DFT results

optB88-vdW//rev-vdW-DF2 gives adsorbed Si₃H₈ splitting into adsorbed SiH₃SiH₂ and adsorbed SiH₃ on the Si-terminated (111) facet of CoSi₂, precovered with 6.3 CH₂CHCH₂ nm⁻² (surface cell area 1.12 nm²) (remark: the same calculation in rev-vdW-DF2 missed its lab check on clean surfaces' barriers; the surface itself rearranges; the search may have missed a lower arrangement of the layer; no saddle, and the path may rise further) a peak energy of the proposed reaction pathway with respect to the adsorbed reactant of 2.84 eV and an apparent barrier along the proposed path, referenced to the gas-phase reactant of 2.20 eV. rev-vdW-DF2 predicts that loss of one I atom from adsorbed MoO₂I₂ to the surface, forming MoO₂I* and I*, on Si-terminated Mo₅Si₃(110) (remark: this method missed its lab check; close to its periodic image, so may depend on the cell's size; it probably has a faster way to split; no saddle, as the path falls straight to the products) has a peak energy of the proposed reaction pathway with respect to the adsorbed reactant of 0.20 eV and an apparent barrier along the proposed path, referenced to the gas-phase reactant of -3.24 eV. rev-vdW-DF2 gives the reaction SiH2Cl2* → SiHCl2* + H* on Si-terminated NbSi2(10-12) precovered with 9.1 Cl per nm² (1.53 nm² cell) (remark: this method missed its lab check on clean surfaces' barriers; the surface itself rearranges; the layer rearranges into a lower form than its reference; an adsorbed state may be short-lived; it may split as it lands; the layer has a lower arrangement that the search missed; counts from the reactant's rearranged layer; the top may be too high, as its layer is in a higher form than the reactant's; the search may have missed a lower arrangement of the layer; may include a further rebuilding of the surface; the barrier may be far too high, as the top wasn't joined to the reactant; no saddle, as the path falls straight to the products) a peak energy of the proposed reaction pathway with respect to the adsorbed reactant of 1.34 eV. rev-vdW-DF2 gives the dissociative step H₂* → 2 H* on the Ru(0001) slab precovered to 3.1 Me-amd nm⁻² (1.59 nm² cell, Me-amd: N,N'-dimethylacetamidinate) (remark: this method missed its lab check on clean surfaces' barriers; an adsorbed state may be short-lived; no saddle was found on the path) a peak energy of the proposed reaction pathway with respect to the adsorbed reactant of 0.04 eV. optB88-vdW//rev-vdW-DF2 predicts that the step SiH₂Cl₂* → SiHCl₂* + H* on Cp-precovered NiSi(111) (Ni/Si termination, 1.9 Cp nm⁻²) (surface cell area 1.54 nm²) (remark: the same calculation in rev-vdW-DF2 missed its lab check on clean surfaces' barriers; an adsorbed state may be short-lived; getting through the layer probably has a higher barrier; no saddle, as the path falls straight to the products) has a peak energy of the proposed reaction pathway with respect to the adsorbed reactant of 0.09 eV. rev-vdW-DF2 gives the reaction Al(CH3CH(CH2)CH3)2I* → Al(CH3CH(CH2)CH3)I* + CH3CH(CH2)CH3* on Al/Cu-terminated η2-CuAl(001) (axes b < c < a) (remark: this method missed its lab check; no saddle was found on the path) a peak energy of the proposed reaction pathway with respect to the adsorbed reactant of 0.05 eV and an apparent barrier along the proposed path, referenced to the gas-phase reactant of -1.92 eV. RPBE//rev-vdW-DF2 predicts that the reaction Mo(N(CH3)2)4(NH3)* → Mo(N(CH3)2)4* + NH3* on Mo/N-terminated β-Mo2N(001) (remark: the barrier may be far too high, as the path may not begin at the reactant's lowest pose; no saddle, as the path falls straight to the products; further bonds break past the saddle) has a peak energy of the proposed reaction pathway with respect to the adsorbed reactant of 0.42 eV. r2SCAN+rVV10//rev-vdW-DF2 predicts that Mo(CH₂CHCH₂)₄* → Mo(CH₂CHCH₂)₃* + CH₂CHCH₂* on Mo(110) with 2.9 CH₂CHCH₂/nm² preadsorbed (surface cell area 1.75 nm²) (remark: the same calculation in rev-vdW-DF2 missed its lab check on clean surfaces' barriers; the layer rearranges into a higher form than its reference, and a lower one may exist; the search may have missed a lower arrangement of the layer; no saddle, and the path may rise further) has a peak energy of the proposed reaction pathway with respect to the adsorbed reactant of 0.27 eV. r2SCAN+rVV10//rev-vdW-DF2 predicts that the reaction cyclo[CH(SiCl3)CHCHCHCH]* → (Cp)* + SiCl3* on Sc/Si-terminated ScSi(010) (axes c < a < b) (remark: the same calculation in rev-vdW-DF2 missed its lab check; no saddle was found on the path) has a peak energy of the proposed reaction pathway with respect to the adsorbed reactant of 0.02 eV and an apparent barrier along the proposed path, referenced to the gas-phase reactant of -1.84 eV. r2SCAN+rVV10//rev-vdW-DF2 predicts that the reaction Hf(CH3)2(Cp)* → Hf(CH3)2* + (Cp)* on Hf/N-terminated HfN(100) (remark: the same calculation in rev-vdW-DF2 missed its lab check; a much lower path may exist; no saddle, and the path may rise further) has a peak energy of the proposed reaction pathway with respect to the adsorbed reactant of 2.08 eV. rev-vdW-DF2 predicts that the decomposition Mo(PF₃)₃* → Mo(PF₃)₂* + PF₃* on MoSi₂(110) (tetragonal, Mo/Si-terminated) (remark: this method missed its lab check; a ligand is bound by another atom than usual; no saddle, and the path may rise further; the top lies below the separated reactants or products) has a peak energy of the proposed reaction pathway with respect to the adsorbed reactant of 0.11 eV. rev-vdW-DF2 gives the reaction Rh(C2H4)2(acac)* → Rh(C2H4)(acac)* + C2H4* on Rh(111) precovered with 10.2 Si per nm² (1.57 nm² cell, acac: acetylacetonate) (remark: this method missed its lab check on clean surfaces' barriers; the surface itself rearranges; a bond is so stretched that an adsorbate may be little more than its pieces; an adsorbed state may be short-lived; no saddle was found on the path; further bonds break past the saddle) a peak energy of the proposed reaction pathway with respect to the adsorbed reactant of 0.63 eV.